First-principles data

We ran r²SCAN on the neutral Se vacancy (V_Se) (site 3 of 7) in Mo3Se7TaTe in Cm, no. 8 (24-atom simulation cell, with respect to the elemental phases) (remark: doubtful: it includes the strain energy of another functional's geometry) and found that its formation energy is 2.94 eV. When B replacing Se (B_Se) in 2H β-gallium selenide (1 out of 16) is calculated with r2SCAN+D3(BJ), the lattice parameter a is 3.762 Å, the length of lattice vector c is 15.79 Å, the average distance from the dopant site to its 3 nearest neighbors is 2.042 Å and the change in cell volume per atom is -1.625 %. When AgAlCdTe3 in Cm, no. 8 is calculated with HISS+SOC, the calculated energy gap is 1.49 eV. When the neutral Ru vacancy (V_Ru) in CuRuZn2 in P4/mmm, no. 123 (32-atom simulation cell, with respect to the elemental phases) is calculated with PET-MAD-S 1.6 (machine-learned potential), the formation energy is 0.96 eV. When neutral antisite Rh on the Pd sublattice (Rh_Pd) (site 2 of 3) in Ca4Pd3Rh in P4/mmm, no. 123 (32 atoms per supercell) is calculated with GGA-PBEsol, the average DOS within approximately ±0.4 eV of the Fermi level is 0.398 states/eV per atom. We ran r2SCAN+rVV10 on the FePdPtV (1 0 0) surface in I-4m2, no. 119 (7.5 Å thick film) (remark: doubtful) and found that its average DOS within approximately ±0.2 eV of the Fermi level is 0.851 states/eV per atom, its spin polarisation near the Fermi level is -31.71 % and its maximum local spin moment is 3.300 μB. We ran rMS-RPBEl on Ta6VMo5C2N6 in P4mm (middle pair) and found that its average DOS within approximately ±0.4 eV of the Fermi level is 0.442 states/eV per atom. We ran r²SCAN on Cl substituting for F (3-fold site) in BaZrF6 in Cmme (1 in 24) and found that its substitution energy E_sub is 2.83 eV. We ran LDA on Na2ScO6I in R-3 and found that its average electron effective mass is 0.74 m0. When In substituting for Al (site 3 of 4) in GaAl4P2As3 in Cm (1 in 12) is calculated with r²SCAN, the lattice parameter a is 13.17 Å, the b lattice parameter is 3.975 Å, the length of lattice vector c is 9.732 Å, the average distance from the dopant site to its 4 nearest neighbors is 2.572 Å and the change in cell volume per atom is 1.458 %. We ran MS0 on a neutral Ir vacancy (site 3 of 5) in Nb5Ir7 in Pmm2 (24-atom cell, Ir-rich) (remark: doubtful: it includes the strain energy of another functional's geometry) and found that its formation energy is 2.72 eV. We ran LDA on the Mg3SnZn2 (1 1 0) surface in P4/mmm, no. 123 (4.7 Å thick film) and found that its work function is 3.91 eV. When double perovskite HfLa2MgO6 is calculated with HSE, the formation energy per atom is -3.46 eV per atom. When Hg4Mg2S5Se in P1, no. 1 is calculated with GGA-PBEsol, the average volume per atom is 24.9 Å³ per atom. When the Ta3V (1 1 0) surface in Fm-3m, no. 225 (6.8 Å thick film) is calculated with MACE-MPA-0 (machine-learned potential), the surface energy γ is 2.25 J/m^2. We ran PET-MAD-S 1.6 (machine-learned potential) on AsCuSr in P-6m2, no. 187 and found that its G_Hill is 39.19 GPa, its aggregate Young's modulus Y (VRH) is 96.05 GPa, its second-order elastic constant C11 is 131.0 GPa, its second-order elastic constant C12 is 32.85 GPa, its second-order elastic constant C13 is 27.08 GPa and its second-order elastic constant C33 is 95.40 GPa. When the InPt2Y2 (1 0 0) surface in P4/mbm, no. 127 (15.4 Å thick film) is calculated with r²SCAN, the surface energy γ is 1.48 J/m^2. When a neutral Br vacancy in vacancy-ordered double perovskite Cs2TeBr6 in Fm-3m (36-atom cell) is calculated with LDA, the net spin magnetization integrated over the cell is 1 μB and the maximum local spin moment is 0.484 μB. When AlC2Nb2W in P63mc, no. 186 is calculated with r²SCAN, the lattice parameter a is 3.080 Å and the length of lattice vector c is 19.02 Å. When neutral antisite Mn on the Ge sublattice (Mn_Ge) in Ba3Ge2MnO8 in P-3m1, no. 164 (28 atoms per supercell) is calculated with r²SCAN, the net spin magnetization integrated over the cell is 13 μB and the maximum local spin moment is 4.527 μB. We ran r²SCAN on neutral antisite Si on the Ni sublattice (Si_Ni) in CuLa2NiSi4 in Amm2, no. 38 (32-atom simulation cell, with respect to the elemental phases) and found that its formation energy is 1.52 eV. We ran HSE on the HInK (11-20) surface in R-3m, no. 166 (5.1 Å thick film) (remark: doubtful: it includes the strain energy of another functional's geometry) and found that its surface energy γ is 0.32 J/m^2. We ran r²SCAN on InRbSSe in P2/m, no. 10 and found that its average electron effective mass is 0.20 m0. We ran r2SCAN+rVV10 on the neutral Fe vacancy (V_Fe) (next to 6 Fe and 8 Ti) in AlFe5Ti4 in P4/mmm, no. 123 (40 atoms per supercell) and found that its average DOS within approximately ±0.4 eV of the Fermi level is 0.555 states/eV per atom.